Within ωB97X-D3(BJ), the gas-phase abstraction NbBr5 + SiCl3 → NbBr4 + SiBrCl3 is found to have a first product's Hirshfeld charge on niobium of 0.55 e, a distance between the newly bonded Si and Br atoms in the second product of 2.18 angstrom, a Mayer bond order of the new Si-Br bond in the second product of 1.25 and a Hirshfeld charge on Si in the second product of 0.32 e.